{"formula": "Fm-3m ZrO2(111) covered by R-3m SnSb2Te4(0001)", "xc": "r2SCAN+rVV10 with HSE06 band edges", "valence band offset Ev(SnSb2Te4) − Ev(ZrO2) [eV]": 3.29, "conduction band offset Ec(SnSb2Te4) − Ec(ZrO2) [eV]": -1.49}